diffusion of the interstitial B in bulk θ-CuAl2
functional: DFT-PBEsol
remark: the same calculation in r2SCAN missed its lab check
migration barrier: 0.27 eV

(0001) twin-boundary diffusion of interstitial Cu in WC-type TaN
functional: DFT-r2SCAN
remark: not checked against measurements
migration barrier (along [11-20]): 3.91 eV
migration barrier (along [-1100]): 3.91 eV